PBE predicts that Al2 As3 Ga2 Sb1 [Fmm2] (1 GPa) has a computed Eg (direct) of 0.820 eV.
r2SCAN gives Ga1 In1 O6 Y2 [R3] (16 GPa) a me* of 0.39 m0.
GW (G0W0@LDA) predicts that F1 Hf1 N1 [F-43m] (remark: doubtful: the step to a band edge, which was taken from another method's bands, may not hold here) has a computed Eg (direct) of 5.608 eV.
PBEsol gives O6 Sn2 Ti1 Zr1 [Pmm2] (remark: doubtful) a me* of 0.32 m0.